Calculated properties

α-germanium, Si–vacancy pair (SiGe–VGe), M_tot = 0 μ_B at q = 0, M_tot = 1 μ_B at q = -1, metastable state at q = -1 | HISS (remark: the spin is unsure; a lower electronic state was found; the pair isn't bound at some charges; such barriers missed their lab check, and real ones can be far lower) | Marcus capture barrier (electron capture at charge 0): 0.69 eV | Marcus capture barrier (hole capture at charge -1): 0.02 eV